First-principles data

r2SCAN gives Ti4PdZn intermetallic in P4/mmm, #123 a resistivity rise at 300 K of 0.37 % per K, a resistivity at 77 K of 5.5 μΩ cm, a resistivity of 8nm wire along best of three axes at 300 K of 42 μΩ cm, a current weighted mean free path at 300 K of 3.8 nm, a Drude lifetime at 300 K of 10 fs and an electronic thermal conductivity by Wiedemann Franz at 300 K of 20 W/(m K).
r2SCAN gives Sr2Pd4ZnSi3 in P-4m2 a resistivity rise at 300 K of 0.35 % per K, a resistivity at 77 K of 7.7 μΩ cm, a resistivity of 8nm wire along best of three axes at 300 K of 48 μΩ cm, a current weighted mean free path at 300 K of 4.2 nm, a Drude lifetime at 300 K of 5.7 fs and an electronic thermal conductivity by Wiedemann Franz at 300 K of 18 W/(m K).
r2SCAN gives MgZn2-type Tc2Th a resistivity rise at 300 K of 0.35 % per K, a resistivity at 77 K of 12 μΩ cm, a resistivity of 8nm wire along best of three axes at 300 K of 59 μΩ cm, a current weighted mean free path at 300 K of 2.4 nm, a Drude lifetime at 300 K of 5.6 fs and an electronic thermal conductivity by Wiedemann Franz at 300 K of 12 W/(m K).
PBEsol+SOC predicts that lanthanum iridium arsenide (LaIrAs) in I41md, #109 has a resistivity rise at 300 K of 0.34 % per K, a resistivity at 77 K of 28 μΩ cm, a resistivity of 8nm wire along best of three axes at 300 K of 150 μΩ cm, a current weighted mean free path at 300 K of 1.8 nm, a Drude lifetime at 300 K of 4.5 fs and an electronic thermal conductivity by Wiedemann Franz at 300 K of 5.6 W/(m K).
PBEsol+SOC gives CaAuSn in Imm2 a resistivity rise at 300 K of 0.35 % per K, a resistivity at 77 K of 5.6 μΩ cm, a resistivity of 8nm wire along best of three axes at 300 K of 37 μΩ cm, a current weighted mean free path at 300 K of 12 nm, a Drude lifetime at 300 K of 15 fs and an electronic thermal conductivity by Wiedemann Franz at 300 K of 27 W/(m K).
r2SCAN predicts that HoTe3 (holmium tritelluride) in Cmcm, #63 has a resistivity rise at 300 K of 0.34 % per K, a resistivity at 77 K of 6.4 μΩ cm, a resistivity of 8nm wire along best of three axes at 300 K of 37 μΩ cm, a current weighted mean free path at 300 K of 7.2 nm, a Drude lifetime at 300 K of 4.6 fs and an electronic thermal conductivity by Wiedemann Franz at 300 K of 24 W/(m K).
PBEsol+SOC predicts that platinum indium silicide (Pt5InSi) in P4/mmm, #123 has a resistivity rise at 300 K of 0.35 % per K, a resistivity at 77 K of 4.6 μΩ cm, a resistivity of 8nm wire along best of three axes at 300 K of 36 μΩ cm, a current weighted mean free path at 300 K of 8.1 nm, a Drude lifetime at 300 K of 14 fs and an electronic thermal conductivity by Wiedemann Franz at 300 K of 31 W/(m K).
r2SCAN predicts that yttrium germanide (Y5Ge3) in P63/mcm, #193 has a resistivity rise at 300 K of 0.35 % per K, a resistivity at 77 K of 22 μΩ cm, a resistivity of 8nm wire along best of three axes at 300 K of 150 μΩ cm, a current weighted mean free path at 300 K of 4.0 nm, a Drude lifetime at 300 K of 14 fs and an electronic thermal conductivity by Wiedemann Franz at 300 K of 5.9 W/(m K).
r2SCAN gives MgNiGa2 intermetallic in Cmcm, #63 a resistivity rise at 300 K of 0.36 % per K, a resistivity at 77 K of 1.7 μΩ cm, a resistivity of 8nm wire along best of three axes at 300 K of 19 μΩ cm, a current weighted mean free path at 300 K of 11 nm, a Drude lifetime at 300 K of 13 fs and an electronic thermal conductivity by Wiedemann Franz at 300 K of 69 W/(m K).
r2SCAN predicts that aluminum titanium nitride (AlTiN2) in P4/mmm, #123 has a resistivity rise at 300 K of 0.43 % per K, a resistivity at 77 K of 1.2 μΩ cm, a resistivity of 8nm wire along best of three axes at 300 K of 20 μΩ cm, a current weighted mean free path at 300 K of 8.8 nm, a Drude lifetime at 300 K of 10 fs and an electronic thermal conductivity by Wiedemann Franz at 300 K of 55 W/(m K).
r2SCAN predicts that copper titanium sulfide (CuTi4S8) in F-43m, #216 has a resistivity rise at 300 K of 0.38 % per K, a resistivity at 77 K of 16 μΩ cm, a resistivity of 8nm wire along best of three axes at 300 K of 160 μΩ cm, a current weighted mean free path at 300 K of 3.2 nm, a Drude lifetime at 300 K of 8.7 fs and an electronic thermal conductivity by Wiedemann Franz at 300 K of 5.6 W/(m K).
r2SCAN gives Sr2IrPt3Al4 intermetallic in P-4m2, #115 a resistivity rise at 300 K of 0.36 % per K, a resistivity at 77 K of 4.0 μΩ cm, a resistivity of 8nm wire along best of three axes at 300 K of 35 μΩ cm, a current weighted mean free path at 300 K of 8.3 nm, a Drude lifetime at 300 K of 13 fs and an electronic thermal conductivity by Wiedemann Franz at 300 K of 31 W/(m K).
PBEsol+SOC predicts that alpha-Ta5Si3 in I4/mcm has a resistivity rise at 300 K of 0.37 % per K, a resistivity at 77 K of 15 μΩ cm, a resistivity of 8nm wire along best of three axes at 300 K of 96 μΩ cm, a current weighted mean free path at 300 K of 4.2 nm, a Drude lifetime at 300 K of 12 fs and an electronic thermal conductivity by Wiedemann Franz at 300 K of 7.5 W/(m K).
PBEsol+SOC gives L12 LaPb3 in Pm-3m, #221 a resistivity rise at 300 K of 0.34 % per K, a resistivity at 77 K of 9.6 μΩ cm, a resistivity of 8nm wire along best of three axes at 300 K of 59 μΩ cm, a current weighted mean free path at 300 K of 3.6 nm, a Drude lifetime at 300 K of 4.6 fs and an electronic thermal conductivity by Wiedemann Franz at 300 K of 17 W/(m K).
r2SCAN gives RhIn3 intermetallic in P42/mnm, #136 a resistivity rise at 300 K of 0.34 % per K, a resistivity at 77 K of 16 μΩ cm, a resistivity of 8nm wire along best of three axes at 300 K of 100 μΩ cm, a current weighted mean free path at 300 K of 6.6 nm, a Drude lifetime at 300 K of 10 fs and an electronic thermal conductivity by Wiedemann Franz at 300 K of 10 W/(m K).
r2SCAN predicts that Zr6ON in R-3 has a resistivity rise at 300 K of 0.38 % per K, a resistivity at 77 K of 8.3 μΩ cm, a resistivity of 8nm wire along best of three axes at 300 K of 69 μΩ cm, a current weighted mean free path at 300 K of 3.9 nm, a Drude lifetime at 300 K of 12 fs and an electronic thermal conductivity by Wiedemann Franz at 300 K of 12 W/(m K).
r2SCAN predicts that Pd2AgZn intermetallic in P4/mmm, #123 has a resistivity rise at 300 K of 0.35 % per K, a resistivity at 77 K of 0.50 μΩ cm, a resistivity of 8nm wire along best of three axes at 300 K of 20 μΩ cm, a current weighted mean free path at 300 K of 47 nm, a Drude lifetime at 300 K of 40 fs and an electronic thermal conductivity by Wiedemann Franz at 300 K of 260 W/(m K).
PBEsol+SOC gives CaSn intermetallic in Cmcm, #63 a resistivity rise at 300 K of 0.35 % per K, a resistivity at 77 K of 7.8 μΩ cm, a resistivity of 8nm wire along best of three axes at 300 K of 51 μΩ cm, a current weighted mean free path at 300 K of 7.5 nm, a Drude lifetime at 300 K of 13 fs and an electronic thermal conductivity by Wiedemann Franz at 300 K of 18 W/(m K).
r2SCAN gives zirconium tantalum carbide (ZrTa3C4) in Pm-3m, #221 a resistivity rise at 300 K of 0.40 % per K, a resistivity at 77 K of 3.4 μΩ cm, a resistivity of 8nm wire along best of three axes at 300 K of 27 μΩ cm, a current weighted mean free path at 300 K of 4.3 nm, a Drude lifetime at 300 K of 4.4 fs and an electronic thermal conductivity by Wiedemann Franz at 300 K of 35 W/(m K).
r2SCAN gives Ti5Si3 in P63/mcm a resistivity rise at 300 K of 0.39 % per K, a resistivity at 77 K of 4.9 μΩ cm, a resistivity of 8nm wire along best of three axes at 300 K of 38 μΩ cm, a current weighted mean free path at 300 K of 4.8 nm, a Drude lifetime at 300 K of 16 fs and an electronic thermal conductivity by Wiedemann Franz at 300 K of 16 W/(m K).
r2SCAN predicts that LaPd5 intermetallic in P6/mmm, #191 has a resistivity rise at 300 K of 0.34 % per K, a resistivity at 77 K of 10 μΩ cm, a resistivity of 8nm wire along best of three axes at 300 K of 50 μΩ cm, a current weighted mean free path at 300 K of 3.4 nm, a Drude lifetime at 300 K of 6.3 fs and an electronic thermal conductivity by Wiedemann Franz at 300 K of 15 W/(m K).
r2SCAN gives TmTl3 intermetallic in Pm-3m, #221 a resistivity rise at 300 K of 0.34 % per K, a resistivity at 77 K of 4.0 μΩ cm, a resistivity of 8nm wire along best of three axes at 300 K of 31 μΩ cm, a current weighted mean free path at 300 K of 7.1 nm, a Drude lifetime at 300 K of 6.2 fs and an electronic thermal conductivity by Wiedemann Franz at 300 K of 43 W/(m K).
r2SCAN gives TiW3 intermetallic in P4/mmm, #123 a resistivity rise at 300 K of 0.37 % per K, a resistivity at 77 K of 1.3 μΩ cm, a resistivity of 8nm wire along best of three axes at 300 K of 17 μΩ cm, a current weighted mean free path at 300 K of 7.9 nm, a Drude lifetime at 300 K of 10 fs and an electronic thermal conductivity by Wiedemann Franz at 300 K of 77 W/(m K).
r2SCAN gives ordered RhIn0.2Al0.8 in P4/mmm, #123 a resistivity rise at 300 K of 0.38 % per K, a resistivity at 77 K of 0.85 μΩ cm, a resistivity of 8nm wire along best of three axes at 300 K of 36 μΩ cm, a current weighted mean free path at 300 K of 39 nm, a Drude lifetime at 300 K of 35 fs and an electronic thermal conductivity by Wiedemann Franz at 300 K of 110 W/(m K).
r2SCAN predicts that Y3Mg3CuZn2 intermetallic in P-62m, #189 has a resistivity rise at 300 K of 0.35 % per K, a resistivity at 77 K of 8.1 μΩ cm, a resistivity of 8nm wire along best of three axes at 300 K of 33 μΩ cm, a current weighted mean free path at 300 K of 4.0 nm, a Drude lifetime at 300 K of 8.3 fs and an electronic thermal conductivity by Wiedemann Franz at 300 K of 17 W/(m K).
r2SCAN gives magnesium nickel silicide (Mg2Ni3Si) in R-3m, #166 a resistivity rise at 300 K of 0.39 % per K, a resistivity at 77 K of 1.4 μΩ cm, a resistivity of 8nm wire along best of three axes at 300 K of 17 μΩ cm, a current weighted mean free path at 300 K of 14 nm, a Drude lifetime at 300 K of 26 fs and an electronic thermal conductivity by Wiedemann Franz at 300 K of 55 W/(m K).
r2SCAN gives YAlC in Cmcm a resistivity rise at 300 K of 0.46 % per K, a resistivity at 77 K of 1.9 μΩ cm, a resistivity of 8nm wire along best of three axes at 300 K of 41 μΩ cm, a current weighted mean free path at 300 K of 20 nm, a Drude lifetime at 300 K of 29 fs and an electronic thermal conductivity by Wiedemann Franz at 300 K of 33 W/(m K).
r2SCAN gives strontium yttrium selenide (SrY2Se3) in P-3m1, #164 a resistivity rise at 300 K of 0.35 % per K, a resistivity at 77 K of 14 μΩ cm, a resistivity of 8nm wire along best of three axes at 300 K of 78 μΩ cm, a current weighted mean free path at 300 K of 4.4 nm, a Drude lifetime at 300 K of 7.1 fs and an electronic thermal conductivity by Wiedemann Franz at 300 K of 9.9 W/(m K).
r2SCAN predicts that ThPt intermetallic in Cmcm, #63 has a resistivity rise at 300 K of 0.34 % per K, a resistivity at 77 K of 3.3 μΩ cm, a resistivity of 8nm wire along best of three axes at 300 K of 25 μΩ cm, a current weighted mean free path at 300 K of 9.2 nm, a Drude lifetime at 300 K of 13 fs and an electronic thermal conductivity by Wiedemann Franz at 300 K of 50 W/(m K).
r2SCAN predicts that strontium niobium oxide (SrNbO3) in Pnma, #62 has a resistivity rise at 300 K of 0.49 % per K, a resistivity at 77 K of 0.72 μΩ cm, a resistivity of 8nm wire along best of three axes at 300 K of 21 μΩ cm, a current weighted mean free path at 300 K of 14 nm, a Drude lifetime at 300 K of 21 fs and an electronic thermal conductivity by Wiedemann Franz at 300 K of 67 W/(m K).
PBEsol+SOC gives 1T-silicon ditelluride a resistivity rise at 300 K of 0.35 % per K, a resistivity at 77 K of 13 μΩ cm, a resistivity of 8nm wire along best of three axes at 300 K of 65 μΩ cm, a current weighted mean free path at 300 K of 3.7 nm, a Drude lifetime at 300 K of 5.3 fs and an electronic thermal conductivity by Wiedemann Franz at 300 K of 11 W/(m K).
r2SCAN gives InSb-IV in Cmcm a resistivity rise at 300 K of 0.34 % per K, a resistivity at 77 K of 6.3 μΩ cm, a resistivity of 8nm wire along best of three axes at 300 K of 26 μΩ cm, a current weighted mean free path at 300 K of 5.4 nm, a Drude lifetime at 300 K of 4.3 fs and an electronic thermal conductivity by Wiedemann Franz at 300 K of 26 W/(m K).